Q: What does r2SCAN meta-GGA give for Ni2Po (space group #164)?
A: The calculated band gap is 0.00 eV.

Task: estimate the r2SCAN+rVV10 result for K5Ir8B8 (space group I4/mmm).
Answer: ρ 7.16 g/cm^3, energy above the convex hull of competing phases 3 meV/atom, cohesion energy 5.77 eV atom⁻¹ and DOS at EF 0.26 per eV per atom